First-principles data

[r2SCAN ΔSCF on r2SCAN+rVV10 geometries] bare Ru(0001), I atom (bonded to 3 Ru of the surface) of reacted TiI4 (split into I3Ti (on Ru) and I (on Ru)), coverage 0.99 per nm² (remark: its lab check passed, but had no case like this; other products may be lower): I 3d5/2 binding energy (referenced to the Fermi level, calibrated to one measured line) = 620.02 eV
[ωB97M-V//ωB97X-D3(BJ)] gaseous CoCl(NHMe2), name: chloro(dimethylamine)cobalt (remark: not checked against measurements; the ion is at best metastable): adiabatic electron affinity (optimised anion fragmented but still loosely held together) = -0.03 eV
[HSE06 on r2SCAN geometries] amorphous InGaZnO4 (cooled at 270 K/ps), In atom (neighbours O at 2.02, 2.12, 2.12, 2.20 and 2.43 Å; nearest metal In at 3.02 Å; 5.57 Å from the defect) at an O vacancy holding one H (charge 0; as H on metal; the missing O was bonded to 1 In, 1 Ga and 1 Zn; nearest metals Zn at 1.4 Å, Ga at 2.0 Å, In at 3.0 Å, In at 3.2 Å and Ga at 3.3 Å) (remark: not checked against measurements; a learned potential made the glass; it may ionize in a larger cell; this method's Ga and In couplings were 30 to 70% too small in two measured radicals; the isotropic part lacks core polarization; this form is never the stable one in HSE06): isotropic part of the ¹¹⁵In hyperfine tensor = 59.0 MHz, weakest principal hyperfine coupling to the indium-115 nucleus = 57.9 MHz, middle eigenvalue of the In-115 hyperfine matrix (ordered by magnitude) = 58.1 MHz, largest-magnitude eigenvalue of the In-115 hyperfine matrix = 61.0 MHz
[HSE06 ΔSCF] model 2 of the SiO2/Si(001) interface, O atom (bonded to 2 Si at 1.59 to 1.62 Å with an angle of 144°; 1.7 Å from the defect's centre; 0.2 Å into the amorphous SiO2 from the interface) at a regular Si-Si bond with added Cl (charge -1; 1.1 Å into the Si from the interface) in a stack (remark: atoms' shifts narrowly missed their lab check; one small model of the interface; the passivant doesn't stay bonded at the defect): O 1s chemical shift from the average binding energy in the bulk-like region of the amorphous SiO2 in the absence of the defect = -1.30 eV
[RPA@PBEsol//r2SCAN+rVV10] SiH4* on hexagonal La2O3(0001) hydroxylated to 10.0 OH per nm², molecular adsorbate, areal density 0.83 nm⁻² (remark: not checked against measurements; one of several forms of this termination; the surface is metastable, as it has a lower form): E_slab+ads − E_slab − E_ads,free = -0.16 eV
[optB86b-vdW on r2SCAN geometries] W (space group #229), copper diffusion via vacancies, substituting for W, as a complex with a vacant W site (remark: not checked against measurements): migration barrier in all three dimensions = 1.77 eV, highest transition-state energy among the impurity hops, referenced to the ground-state impurity–vacancy complex = 0.42 eV, vacancy–solute binding energy, positive for attraction = 0.20 eV
[DFT-r2SCAN] Rh (space group #225), substitutional titanium: relaxation volume V_rel calculated with a supercell of 216 lattice sites = 1.1 Å³, minimum interatomic distance between the defect atom and Rh = 2.68 Å, net atomic charge of the Ti defect atom from Bader analysis = 1.56 e
[r2SCAN on r2SCAN+rVV10 geometries] hydroxylated m-HfO2(-111) with terminal and bridging OH coverages of 2.3 and 2.3 nm⁻², surface O atom (bonded to 2 H and Hf; donating an H bond to Br; 0.4 Å above the adsorbate-free surface's top heavy atom) beside reacted HBr (split into Br (on Hf) and H (on O)), surface coverage 0.76 nm⁻² (remark: other products may be lower): net Bader charge of the oxygen atom in the ground state = -1.32 e, O Bader charge (core-hole state, incl. hole charge) = -0.92 e
[DFT-HSE06] α-quartz SiO2 (space group P3221), B on Si's site next to interstitial H, charge +1, spin 1/2, about C1 symmetry, nucleus: Si with 4 O at 1.59 to 1.71 Å, 1.71 Å from the atom with the most spin (remark: HSE06, which gave the structure, may spread the hole too far; the isotropic part lacks core polarization): smallest-magnitude principal value of the ²⁹Si hyperfine tensor = 19.2 MHz, median-magnitude eigenvalue of A(²⁹Si) = 20.6 MHz, largest-magnitude principal value of the ²⁹Si hyperfine tensor = 20.9 MHz
[DFT-PBEsol] perovskite compound LaAlO3, Imma phase under +3% (001) epitaxial strain (remark: not checked against measurements): total-energy difference (strained minus stress-free cell) = 94.0 meV per formula unit, average in-plane stress σ_avg (> 0 for tension) = 9.2 GPa
[rev-vdW-DF2] reaction Mo(cyclo[C(CH2CH2)CHCHCHCH])(EtCp)* → Mo(EtCp)* + cyclo[C(CH2CH2)CHCHCHCH]* on Mo(110) (remark: this method puts whole depositions too far uphill): ΔE_rxn (species adsorbed separately) = -0.11 eV
[ωB97M-V//ωB97X-D3(BJ)] reaction HfClBr3(g) + e⁻ → HfBr3(g) + Cl⁻(g) (remark: not checked against measurements): thermochemical threshold at 0 K = 1.62 eV